First-principles data

TaNbS4 (space group C2/m) | rev-vdW-DF2 | E_f: -1.21 eV atom⁻¹
Ag2 Fe1 La5, (010) film, about 12 Å thick (on the ordered crystal's own axes) | PBEsol | DOS near EF (about ±0.2 eV): 0.983 states/eV per atom
C2 Si1 Zr4 (space group Cmcm, no. 63) | PET-MAD-S 1.6 (machine-learned potential) | arithmetic mean of the Voigt and Reuss shear moduli: 102.9 GPa | Young's modulus (Voigt–Reuss–Hill average): 250.4 GPa | Poisson's ratio νH in the Hill approximation: 0.217 | longitudinal sound velocity vl (polycrystalline): 6.820 km/s | transverse wave speed cT in a polycrystalline solid: 4.101 km/s | Debye temperature (elastic): 534.0 K
Ag2 Mn1 S4 Sn1 (space group I-42m, no. 121), Pb_Ag defect, 1 in 8 | r2SCAN+rVV10 | total magnetization of the cell: 19.09 Bohr magnetons | largest local spin magnetic moment μ_spin: 4.255 Bohr magnetons
As2 Mg1 Sn2(11-20) (space group R-3m, no. 166), 6.1 Å film | rVV10 | theoretical Eg^dir: 0.465 eV
Nb3Mo13 (space group Pm-3m), neutral Mo vacancy (site 1 of 4), 32-atom cell, Mo-rich | HSE06 (remark: doubtful: it includes the strain energy of another functional's geometry) | formation energy E_f: 4.52 eV
Mg4 S4 Se1 Te1 Zn2 (space group Cm, no. 8) | vdW-DF2 | directional harmonic mean hole mass ⟨1/mh*⟩⁻¹: 0.641 m0 | mixing enthalpy with respect to Cmc21 Mg₂ZnS₂Se and Cmc21 Mg₂ZnS₂Te: 4.075 meV per atom
As2 Ge2 Hf1 Zr1 (space group P4mm, no. 99), P_As defect (5-fold site), 1 in 8 | PBEsol | DOS near EF (about ±0.4 eV): 0.331 states/eV per atom